Calculated properties

## KTcCl5 in P-1
r²SCAN+rVV10 results
shortest Tc–Cl distance: 2.33 Å
shortest K–Cl distance: 3.23 Å

## K7NaZn2O6 in P-1
r²SCAN results
shortest Zn–O distance: 1.88 Å
shortest Na–O distance: 2.31 Å
shortest K–O distance: 2.55 Å